Computed values

freestanding HfO2 membrane with (110) faces and 8 cation layers, derived from the monoclinic P21/c polymorph, 1 O per face in a 38 Å² surface unit cell, each replaced with 2 F | r²SCAN+rVV10 (remark: not checked against measurements) | surface relaxation of the metal-layer spacing d_1,2 compared with the bulk crystal (first layer outermost, mean of both surfaces) -6.9 % | surface relaxation of the metal-layer spacing d_2,3 compared with the bulk crystal (first layer outermost, mean of both surfaces) 2.9 % | surface relaxation of the metal-layer spacing d_3,4 compared with the bulk crystal (first layer outermost, mean of both surfaces) -1.6 % | surface relaxation of the metal-layer spacing d_4,5 compared with the bulk crystal (first layer outermost, mean of both surfaces) 1.1 %